Simulation summary

compound & symmetry & system & theory & remark & result \\
\hline
UCr$_{4}$C$_{4}$ & I4/m & (130) surface & r2SCAN & on (130), N next to U, H to C and U & barrier to splitting adsorbed NH3 in r2SCAN 0.88 eV; transition-state energy for splitting NH3 in r2SCAN -0.16 eV \\
Sc3TaN4 & Cmmm & (201) surface & r2SCAN & on (201), N next to Ta, H to N and Ta & barrier to splitting adsorbed NH3 in r2SCAN 0.68 eV; transition-state energy for splitting NH3 in r2SCAN -0.03 eV \\
ordered Ga$_{0.5}$Al$_{0.5}$Sb & P$\bar{4}$m2 & (112) surface & r2SCAN & on (112), N next to Al, H to Sb & barrier to splitting adsorbed NH3 in r2SCAN 1.34 eV; transition-state energy for splitting NH3 in r2SCAN -0.12 eV; energy of NH3's fragments side by side in r2SCAN -0.60 eV \\
Fe14GaSi & P4/mmm & (001) surface & r2SCAN & on the Fe side of (001), next to Fe & barrier to splitting adsorbed NH3 in r2SCAN 0.79 eV; barrier to splitting gaseous NH3 in r2SCAN 0.03 eV; energy of NH3's fragments side by side in r2SCAN -1.31 eV; transition-state energy for splitting NH3 in r2SCAN 0.03 eV \\
Sc2CSe & Fd-3m & (100) surface & r2SCAN & on (100), N next to Sc, H to C and Sc & barrier to splitting adsorbed NH3 in r2SCAN 0.63 eV; transition-state energy for splitting NH3 in r2SCAN -0.31 eV \\
Ca3AgSi3 & C2/m & (20-1) surface & r2SCAN & on (20−1), N next to Ca, H to Ca and Si & barrier to splitting adsorbed NH3 in r2SCAN 1.00 eV; barrier to splitting gaseous NH3 in r2SCAN 0.15 eV; energy of NH3's fragments side by side in r2SCAN -0.48 eV; transition-state energy for splitting NH3 in r2SCAN 0.15 eV \\
YNi4In & Cmmm & (010) surface & r2SCAN & on the Ni side of (010), next to Ni & barrier to splitting adsorbed NH3 in r2SCAN 0.88 eV; barrier to splitting gaseous NH3 in r2SCAN 0.12 eV; energy of NH3's fragments side by side in r2SCAN -1.01 eV; transition-state energy for splitting NH3 in r2SCAN 0.12 eV \\
Ba$_{5}$As$_{3}$ & P6$_{3}$/mcm & (0001) surface & r2SCAN & on (0001), N next to Ba, H to As and Ba & barrier to splitting adsorbed NH3 in r2SCAN 0.76 eV; barrier to splitting gaseous NH3 in r2SCAN 0.17 eV; transition-state energy for splitting NH3 in r2SCAN 0.17 eV \\
La$_{4}$SnBiON & Pmn2$_{1}$ & (120) surface & r2SCAN & on (120), N next to La, H to La and N & barrier to splitting adsorbed NH3 in r2SCAN 0.69 eV; transition-state energy for splitting NH3 in r2SCAN -0.24 eV \\
CaYHf$_{8}$C$_{3}$N$_{7}$ & P2/m & (113) surface & r2SCAN & on (113), N next to Y, H to Ca, N and Y & barrier to splitting adsorbed NH3 in r2SCAN 0.52 eV; transition-state energy for splitting NH3 in r2SCAN -0.39 eV \\
Ca$_{2}$HgGa & Pmc2$_{1}$ & (011) surface & r2SCAN & on the second side of (011), N next to Ca, H to Ca and Ga & barrier to splitting adsorbed NH3 in r2SCAN 0.80 eV; transition-state energy for splitting NH3 in r2SCAN -0.04 eV \\
TaB & Cmcm & (111) surface & r2SCAN & on (111), nearest to B and Ta & barrier to splitting adsorbed NH3 in r2SCAN 1.03 eV; transition-state energy for splitting NH3 in r2SCAN -0.35 eV; energy of NH3's fragments side by side in r2SCAN -1.50 eV \\